{"compound": "Ga on Al's site near the interface of amorphous Al2O3 on amorphous InGa3Zn2O8", "system": "1.8 Å into the amorphous Al2O3 from interface 1, at a site bonded to 4 O", "method": "DFT-r2SCAN", "remark": "one site in one model; shallow levels aren't counted", "thermodynamically stable charge state for all Fermi levels in the gap of amorphous InGa3Zn2O8 [e]": 0.00}